Simulation summary

| Crystal | System | Functional | Remark | Initial-state Ga 1s binding energy relative to the average for gallium in the defect-free film [eV] | Ga 1s binding energy shift without final-state effects, relative to the same atom in the absence of the defect [eV] |
|---|---|---|---|---|---|
| reduced-density amorphous InGaZnO4 (ρ = 5.24 g cm⁻³) | Ga atom (bonded to 4 O; 3.38 Å from the defect) at interstitial H (charge +1; as a hydroxyl; nearest metals In at 2.8 Å, Zn at 2.9 Å, In at 3.0 Å, Zn at 3.0 Å and In at 3.1 Å) | r2SCAN | not checked against measurements; a learned potential made the glass; includes a lasting rearrangement of the glass; without the cell's charged background, about 0.2 eV higher per unit of positive charge; with the core hole its sign may differ | 0.31 | 0.20 |